According to r²SCAN+rVV10, InGaSnF6 in P3m1 (remark: has imaginary modes; without LO-TO splitting) has a highest zone-center phonon frequency of 535 cm-1.
At the r²SCAN+rVV10 level, Se in P3_221, No. 154 (remark: has imaginary modes; without LO-TO splitting) shows a highest zone-center phonon frequency of 276 cm-1. Measurements on Se (trigonal, P3121) find a highest zone-centre phonon of 237 cm⁻¹ (A1 mode, Raman scattering).
According to DFT-r2SCAN, KY(SeO3)2 in Pnma, No. 62 (remark: without LO-TO splitting) has a highest zone-center phonon frequency of 861 cm-1.
According to DFT-r2SCAN, NaZnP in P4/nmm (remark: without LO-TO splitting) has a highest zone-center phonon frequency of 301 cm-1.